According to ωB97X-D3(BJ), the saddle point for the gas-phase TiCl4 + N2H4 → Ti(NH2NH)Cl3 + HCl protonolysis reaction (on the S = 0 spin surface) has a forming H–Cl bond length of 1.75 angstrom and a MBO(H···Cl) for the bond being formed of 0.40. According to r2SCAN on r2SCAN+rVV10 geometries, a surface Ni atom (bonded to H, 6 Al and 4 Ni, and to Si of the adsorbate; level with the adsorbate-free surface's top heavy atom) beside intact adsorbed SiH3 on NiAl(110) (clean surface) (θ = 1.08 nm⁻²) has a Bader atomic charge q(Ni) in the electronic ground state of -1.27 e and a Bader charge of Ni with the core hole (hole charge included) of -0.51 e. At the RPBE//rev-vdW-DF2 level, Mo(cyclo[CCHCHCHCH]) adsorbed on Mo/N-terminated β-Mo2N(001) (remark: the same calculation in rev-vdW-DF2 missed its lab check) shows a formation energy referenced to solid Mo and gas-phase CH4 and H2 of 7.13 eV. According to r2SCAN+rVV10, an isolated Mo adatom at the B-type step (triangular microfacet) on Cu(111) (remark: this method missed its lab check on barriers; the adatom is metastable, as it's lower once it enters or rearranges the surface) has an Ed on the upper terrace (hop mechanism) of 0.014 eV, an Ea for hopping along the step foot of 0.210 eV, a step-descent barrier by hopping, from the upper step edge of 0.580 eV, an EES (hopping), descent saddle relative to terrace saddle of 0.588 eV, an exchange barrier for interlayer transport down the step, measured from the upper-edge site of 0.169 eV and an Ehrlich–Schwöbel barrier via atomic exchange (saddle-point energy at the step minus that on the terrace) of 0.178 eV. At the harmonic transition-state theory on optB88-vdW//rev-vdW-DF2 level, Al(CH3CH(CH2)CH3)Cl* → Al(CH3CH(CH2)CH3)* + Cl* on the Al/Sc-terminated Al3Sc(111) surface (remark: the same calculation in rev-vdW-DF2 missed its lab check on barriers) shows a log10(k1/s⁻¹), forward step, T = 200 °C of 11.0, a log10(k1/s⁻¹), forward step, T = 300 °C of 11.3, a log10(k1/s⁻¹), forward step, T = 400 °C of 11.6 and a common logarithm of the rate constant of the back reaction in s⁻¹ per site, at 300 °C and unit coverages of 11.5. According to DD-r2SCAN, F on O's site next to interstitial H in alpha-Al2O3 (space group R-3c) (in its lowest form at each charge) (remark: not checked against measurements) has a ΔV_rel (q = -2, EF = EV) of 14.2 Å^3, a relaxation volume of the defect with charge -2, electron chemical potential at the CBM of -1.9 Å^3, a rate of change of the formation energy with equibiaxial tensile strain in (001), charge -2, Fermi level at the top of the valence band of -706 meV/%, a lowest slope of formation energy vs. tensile strain among defect orientations, uniaxial stress along [100], charge -2, Fermi level at the valence band maximum of -351 meV/% and a max ∂E_form/∂ε for [100] uniaxial stress, tension positive, maximum taken over orientations, charge state q = -2, εF = VBM of -108 meV/%. At the LAK ΔSCF on r2SCAN geometries level, a Ga atom (with a share of the trapped electrons; neighbours O at 1.87, 1.90 and 1.92 Å; nearest metal In at 2.64 Å; 1.58 Å from the defect) at an O vacancy (charge 0; the missing O was bonded to 1 In and 2 Ga; nearest metals Ga at 1.6 Å, In at 1.7 Å, Ga at 2.5 Å, Zn at 3.0 Å and Ga at 3.5 Å) in low-density a-InGaZnO4 (ρ = 5.53 g/cm³) (remark: not checked against measurements; a learned potential made the glass) shows a Ga 2p XPS binding energy shift vs. the mean over Ga atoms in the defect-free film of -0.49 eV. At the r2SCAN with semicore states level, an O atom (bonded to 3 In at 2.07 to 2.08 Å) in amorphous mixed oxide of indium, gallium and zinc in the atomic proportions 10:1:1 (pristine structure from quench run 2) (remark: such values missed their lab check; a learned potential made the glass) shows a C_Q(¹⁷O) of 5.68 MHz. At the ωB97M-V//ωB97X-D3(BJ) level, F⁻ formation from gas-phase PF5⁻ by neutral loss of PF4 (remark: not checked against measurements) shows a dissociation energy at 0 K of 3.16 eV. At the rev-vdW-DF2//r2SCAN+rVV10 level, WCl6 adsorbed on hydroxylated monoclinic HfO2(-111), with 2.3 terminal OH and 2.3 bridging OH per nm² (coverage 0.76 per nm², intact) (remark: not checked against measurements; at best metastable, as a reacted form is lower in r2SCAN+rVV10; a bond of the surface opens) shows an adsorption energy (negative if bound) of -1.01 eV. At the r²SCAN level, substitutional technetium on the gallium site in β-gallium(III) oxide (space group C2/m, monoclinic) (Ga site, CN = 6 (O), d_avg = 2.00 Å, M = 2 μB (q = +2), 3 μB (q = +1)) (remark: such values missed their lab check) shows an accepting-mode phonon energy ħΩ for charge state +2, along the +2/+1 configuration coordinate of 42 meV, a ΔE_rel at q = +1, initial geometry q = +2 of 0.86 eV, a SHR in charge state +1, from the geometry of charge state +2 of 17, an accepting-mode phonon energy ħΩ for charge state +1, along the +2/+1 configuration coordinate of 44 meV and a spectral width of the emission at T = 0 K (e⁻ capture, initial q = +2) of 0.53 eV. According to r2SCAN+rVV10, an F atom (bonded to 3 Mo of the surface) of reacted SF6 (split into F3S (on O) and 3 × F (on Mo)) on Mo(110), with half a layer of O in threefold hollows (2×1) (coverage 0.89 per nm²) (remark: other products may be lower) has a shortest F–Mo_surf bond distance of 2.09 angstrom, a longest F–Mo bond length to the surface of 2.37 angstrom and a height above the topmost non-hydrogen atom of the adsorbate-free surface of 0.3 angstrom. At the r²SCAN level, a Ga atom (bonded to 5 O; 2.73 Å from the defect) at interstitial H (charge +1; as a hydroxyl; nearest metals Ga at 2.5 Å, Ga at 2.5 Å, Ga at 2.7 Å, Ga at 2.7 Å and Ga at 2.8 Å) in amorphous mixed oxide of indium, gallium and zinc in the atomic proportions 1:4:1 (remark: such values missed their lab check; a learned potential made the glass) shows a ⁷¹Ga quadrupolar coupling constant C_Q of 11.9 MHz and an asymmetry ηQ of the quadrupole coupling tensor of 0.59. At the r2SCAN+rVV10 level, the etch step *Rh + *O → RhO(g) (the Rh is an adatom, and takes O from the terrace) on Rh(111) bearing 1.0 terrace O per nm² (lateral cell area of 0.99 nm²) (remark: not checked against measurements; its electronic state is in doubt; r2SCAN+rVV10's magnetism here may be an artefact; the open-shell product is less sure) shows an effective barrier including desorption, defined as the largest rise from any state to a later state of 4.58 eV. According to rev-vdW-DF2//r2SCAN+rVV10, the reaction O(surface) + 2 HCl(g) → 2 Cl(surface) + H2O(g) on pristine rutile SnO2(110) after substitution of 2 Cl for each of 3.1 O/nm² (lateral cell area of 1.29 nm²) (remark: not checked against measurements; sensitive to the slab's thickness) has an avg. reaction energy, zero to current coverage of -1.79 eV and an average reaction energy from 2.3 per nm² to this coverage of -1.28 eV. According to ωB97M-V/SMD//B3LYP-D4, Si-O bond breaking (Ga silicate cluster: Si(OH)3-OGa(OH)2(H2O), etching species: HF2⁻, solvent: water) (with 3 extra explicit water molecules and 1 M etchant, via an associative route) (remark: this method missed its lab check; the change with temperature is unreliable; the metal has fewer neighbors than in many solids, so may react far more easily than its film; the metal may hold too few waters; forms with a further bridge, which can be much lower, were left out) has a ΔG‡ at 80 °C (maximum rise in G from the reactants or any prior minimum) of 42.7 kJ/mol and a log₁₀(k_TST/s⁻¹) per bond (80 °C, [etchant] = 1 M) of 6.5.